Formula	System	Method	Remark	Shortest nitrogen–tungsten distance, from the molecule to the surface [Å]	Shortest hafnium–tungsten distance, from the molecule to the surface [Å]	Maximum Hf-N bond elongation upon adsorption [%]	Bader charge of the adsorbate [e]
clean β-Mo2N-type tetragonal W2N(001)	tetrakis(dimethylamido)hafnium adsorbed, 1.46 nm² cell	r2SCAN+rVV10	the slab has a lower form	2.17	3.19	14	-0.41